[optB86b-vdW on r2SCAN geometries] TiSi2 (titanium disilicide) in #63, Ni solute, chemical-potential range limited by precipitation of the pure elements or by vacancies forming spontaneously, without other compounds as competing phases (remark: not checked against measurements): activation energy for interstitial diffusion at equilibrium under Ti-rich conditions, referenced to the most stable site = 4.60 eV, activation energy for interstitial diffusion at equilibrium under Si-rich conditions, referenced to the most stable site = 3.75 eV
[r²SCAN] TaN (tantalum nitride) in #187, Au solute, chemical-potential range limited by precipitation of the pure elements or by vacancies forming spontaneously, without other compounds as competing phases (remark: not checked against measurements): activation energy for interstitial diffusion at equilibrium under Ta-rich conditions, referenced to the most stable site = 10.96 eV, activation energy for interstitial diffusion at equilibrium under N-rich conditions, referenced to the most stable site = 13.62 eV
[optB86b-vdW on r2SCAN geometries] NbC (niobium monocarbide) in #225, Ag solute, chemical-potential range limited by precipitation of the pure elements or by vacancies forming spontaneously, without other compounds as competing phases (remark: not checked against measurements; this route is in doubt): activation energy for interstitial diffusion at equilibrium under Nb-rich conditions, referenced to the most stable site = 7.48 eV, activation energy for interstitial diffusion at equilibrium under C-rich conditions, referenced to the most stable site = 7.46 eV
[r²SCAN] NiSi in Pnma, dissolved Ir, rich limits set by the pure elements or spontaneous vacancies, ignoring other compounds (remark: not checked against measurements): activation energy for interstitial diffusion at equilibrium under Ni-rich conditions, referenced to the most stable site = 4.01 eV, activation energy for interstitial diffusion at equilibrium under Si-rich conditions, referenced to the most stable site = 4.95 eV